Computed values

formula & system & method & remark & result \\
\hline
Fd-3m YPt2(100) on Pnma BeAl2O4(101) & - & r2SCAN+rVV10 with HSE06 band edges & this method failed a lab check: a barrier's change between two metals on one substrate & Schottky barrier Φ$_{n}$ 4.27 eV; Schottky barrier Φ$_{p}$ 4.14 eV \\
tetragonal V$_{3}$B$_{2}$ (100) on a rock-salt NiO (100) substrate & - & r2SCAN+rVV10 & this method failed a lab check: work of separation & work per unit area to separate the interface into two free surfaces 3.84 J/m^2 \\
cubic SiGe (110) on a tetragonal CuInS$_{2}$ (110) substrate & - & r2SCAN+rVV10 & - & reversible work per unit area to separate the interface into two free surfaces 1.97 J/m^2; shortest interatomic distance across the interface 2.23 Å; potential step due to the interface dipole 0.24 eV \\
P63/mmc Zr(0001) on P4/mmm TiAl(101) & - & r2SCAN+rVV10 & - & work per unit area to separate the interface into two free surfaces 3.61 J/m^2; shortest interatomic distance across the interface 2.73 Å; junction contact potential -0.02 eV \\
tetragonal PrOBr (001)/rhombohedral RbNdS$_{2}$ (10$\bar{1}$4) heterojunction & - & r2SCAN+rVV10 with HSE06 band edges & 4f levels left out & valence band offset (PrOBr relative to RbNdS$_{2}$) -2.42 eV; conduction band offset (PrOBr relative to RbNdS$_{2}$) -0.12 eV \\
HfRh on AlN(0001) & - & r2SCAN with HSE06 band edges & this method failed its lab check & Schottky barrier Φ$_{n}$ 2.56 eV; Schottky barrier Φ$_{p}$ 3.05 eV \\
Al on a Ge (001) substrate & - & r²SCAN & - & interface energy per unit area 0.82 J/m^2 \\
tetragonal FeGa$_{3}$ (001) on a monoclinic Li$_{3}$TaO$_{4}$ (001) substrate & - & r2SCAN+rVV10 & - & work per unit area to separate the interface into two free surfaces 0.95 J/m^2; shortest interatomic distance across the interface 1.90 Å; interfacial dipole shift 0.62 eV \\
Hg0.625Mg0.375S0.8125Se0.1875/Zn0.625Cd0.375S0.5Te0.5 on InP(001) & - & HSE06 + spin-orbit coupling & - & conduction band offset (Zn$_{0.625}$Cd$_{0.375}$S$_{0.5}$Te$_{0.5}$ relative to Hg$_{0.625}$Mg$_{0.375}$S$_{0.8125}$Se$_{0.1875}$) 0.941 eV; valence band offset (Hg$_{0.625}$Mg$_{0.375}$S$_{0.8125}$Se$_{0.1875}$ relative to Zn$_{0.625}$Cd$_{0.375}$S$_{0.5}$Te$_{0.5}$) -0.618 eV; calculated energy gap of Hg$_{0.625}$Mg$_{0.375}$S$_{0.8125}$Se$_{0.1875}$ 1.420 eV; calculated energy gap of Zn$_{0.625}$Cd$_{0.375}$S$_{0.5}$Te$_{0.5}$ 1.742 eV \\
orthorhombic LaInO$_{3}$ (100) on a cubic Ge (110) substrate & - & r2SCAN+rVV10 & - & work per unit area to separate the interface into two free surfaces 1.49 J/m^2; shortest interatomic distance across the interface 1.85 Å; interfacial dipole shift -0.61 eV \\
GdSi2 on Si(110), with segregated Ge & - & r²SCAN & - & interface energy per unit area 0.73 J/m^2 \\
substitutional Ga at the SiO$_{2}$/Si(001) interface, Si site, dimer model & 1.69×10¹⁴ per cm² & HSE06 & a nearly equal site gives another shift; energies inside the insulator are largely the cost of charging the slab; an idealized interface; this method failed its lab check & energy with respect to the main interfacial site when replacing Si in the silicon interior 0.09 eV; ΔE (substituting for Si in Si atomic layer 3, relative to the main interface site) 0.00 eV \\